When the (100) face of LaIrSi (P213) (top layer Si, then La) is calculated with r2SCAN, the surface energy is 1.51 J/m².